Simulation summary

According to ωB97M(2)//PBE0-D3(BJ), the gas-phase reaction SiH3(OtBu) → SiH2 + tBuOH (remark: not checked against measurements) has an activation enthalpy at 298 K (one step) of 316.8 kJ/mol. At the HSE06 on r2SCAN geometries level, a Ga atom (bonded to 4 O at 1.80 to 1.89 Å) in amorphous InGaZnO4 of low density (4.75 g/cm³) (defect-free, quenched sample 3) (remark: such values missed their lab check; a learned potential made the glass) shows a quadrupole coupling C_Q of ⁷¹Ga of 24.9 MHz.